First-principles data

a free-standing (112) film of 8 cation layers cut from tetragonal (P42/nmc) ZrO2 (indexed on a 3.6 × 3.6 × 5.2 Å cell, 1×2 cell, bare) was studied in r2SCAN+rVV10 (remark: not checked against measurements; it may have no barrier to the lower form; only metastable; the k-mesh can miss a band edge), where its electron affinity (from the bulk band edge, face with the higher vacuum level) equals 2.45 eV and its electron affinity (from the bulk band edge, face with the lower vacuum level) equals 2.13 eV. Within r2SCAN+rVV10, a free-standing (010) slab of monoclinic (P21/c) Hf0.5Zr0.5O2 with 6 cation layers (Hf and Zr occupying alternate planes, O adatoms in a peroxide configuration, 1 per side per 27 Å² surface cell) (remark: not checked against measurements; the k-mesh can miss a band edge) is found to have an electron affinity (from the bulk band edge, mean of both faces) of 3.85 eV. Within HSE06 on r2SCAN+rVV10 geometries, a free-standing (011) slab of monoclinic (P21/c) HfO2 with 8 cation layers (NH-for-O exchange at a coverage of 1 per 37 Å² on each surface) (remark: not checked against measurements; sensitive to the arrangement of H; the k-mesh can miss a band edge) is found to have an electron affinity (from the bulk band edge, mean of both faces) of 1.40 eV. a free-standing wurtzite (P6_3mc) GaN(0001) slab with 6 cation layers (2×2 in-plane cell, positive termination decorated with Cl⁻ and negative termination with H⁺, 3 of each per 35 Å²) was studied in r2SCAN+rVV10 (remark: not checked against measurements; sensitive to the arrangement of H; the k-mesh can miss a band edge), where its electron affinity (from the bulk band edge, polarization's positive face) equals 5.69 eV and its electron affinity (from the bulk band edge, polarization's negative face) equals 1.99 eV. a freestanding (101)-oriented rutile SnO2 (P42/mnm) film 6 cation layers thick (NH-for-O exchange at a coverage of 1 per 27 Å² on each surface) was studied in one-shot HSE06 on r2SCAN+rVV10 orbitals and geometries (remark: not checked against measurements; sensitive to the arrangement of H; a one-shot gap may be too wide; the k-mesh can miss a band edge), where its electron affinity (from the bulk band edge, mean of both faces) equals 4.81 eV. Within r2SCAN+rVV10, a free-standing β-Ga2O3 (-201) slab (C2/m phase) with 6 cation layers (bare slab, Miller indices for a 12.2 × 3.0 × 5.8 Å cell) (remark: not checked against measurements; the k-mesh can miss a band edge) is found to have an electron affinity (from the bulk band edge, mean of both faces) of 5.38 eV. Within one-shot HSE06 on r2SCAN+rVV10 orbitals and geometries, a free-standing (10-10) film of 6 cation layers cut from wurtzite (P63mc) ZnO (2×1 cell, with 1 × (O replaced by 2 F) on each face per 34 Å² cell) (remark: not checked against measurements; the k-mesh can miss a band edge) is found to have an electron affinity (from the bulk band edge, mean of both faces) of 5.54 eV. a substrate-free film with 10 layers of cations cut parallel to (-201) from a theta-phase Al2O3 crystal (C2/m) (bare slab, Miller indices for a 11.8 × 2.9 × 5.6 Å cell) was studied in r2SCAN+rVV10 (remark: not checked against measurements; the k-mesh can miss a band edge), where its electron affinity (from the bulk band edge, mean of both faces) equals 2.80 eV. a free-standing (0001) film of 4 cation layers cut from hexagonal (P-3m1) La2O3 (bare slab, lateral cell dimensions optimized, areas based on the original cut, indices in the 3.9 × 3.9 × 6.1 Å basis) was studied in r2SCAN+rVV10 (remark: not checked against measurements; the k-mesh can miss a band edge), where its electron affinity (from the bulk band edge, mean of both faces) equals 1.54 eV. Within r2SCAN+rVV10, an unsupported orthorhombic TiO2(110) film (α-PbO2 type, Pbcn, 2 cation layers) (bare slab, Miller indices for a 4.5 × 5.5 × 4.9 Å cell) (remark: not checked against measurements; the k-mesh can miss a band edge) is found to have an electron affinity (from the bulk band edge, mean of both faces) of 4.22 eV. a free-standing (110) film of 4 cation layers cut from rutile (P42/mnm) GeO2 (2×1 cell, with 1 NH3 taken up on each face per 36 Å² cell) was studied in one-shot HSE06 on r2SCAN+rVV10 orbitals and geometries (remark: not checked against measurements; sensitive to the arrangement of H; the k-mesh can miss a band edge), where its electron affinity (from the bulk band edge, mean of both faces) equals 3.09 eV.